Q: What does DFT (PBEsol) give for S substituting for Al at the metastable form of the coincidence interface of Al3Sc(111) with N-terminated wurtzite AlN(000-1) (1 solute per 1.16 nm², 4:13 surface unit cell match, twist angle 13.9°, AlN strain 3.2% and 3.2%) (remark: the same calculation in r2SCAN missed its lab check; an idealized interface, with no sites tried inside the AlN; the clean interface may be only metastable; the fracture surfaces are metastable; the conductor would break within itself first)?
A: The Rice-Wang ΔW$_{sep}$ per solute, solute retained on the cleaved Al$_{3}$Sc surface (< 0 embrittling) is -1.02 eV.

Q: What does HISS give for Cr on the In site in cubic In$_{2}$O$_{3}$ (at the In site with 6 O neighbors (average distance 2.19 Å), spin moment 2 μB in the +1 charge state and 3 μB in the 0 charge state, with the 0 charge state in a metastable structure) (remark: this method missed its lab check)?
A: The ε(+/0) − E$_{v}$ is 1.56 eV and the donor ionization energy (+/0) is 1.98 eV.

Q: What does RPBE on rescaled rev-vdW-DF2 geometries give for one C atom filling a single Ti vacancy 1.3 Å beneath the Al-terminated (110) facet of Al$_{3}$Ti (C displaced from the lattice site after relaxation) (remark: the same calculation in rev-vdW-DF2 missed its lab check on pure metals; metastable, as a structure with a displaced host atom lies lower)?
A: The formation energy of substitutional C at the Ti site with respect to CH$_{4}$(g) − 2 H$_{2}$(g) and Ti(s) is 4.63 eV and the seg. energy (ref. like site at depth 4.0 Å, negative favors this site) is 0.08 eV.

Task: estimate the DD-PBE0 result for F on O's site in amorphous In-Zn oxide (In:Zn = 1:5) (at an O site originally bonded to Zn at 2.02 Å, Zn at 2.04 Å, Zn at 2.05 Å, In at 2.30 Å, Fermi level at the conduction band minimum, against ½F2 and ½O2) (remark: a learned potential made the glass; not checked against measurements; one site in one model; the ion has left its site, so it's more like an interstitial near a neutral vacancy).
Answer: defect formation energy, q = -1 0.10 eV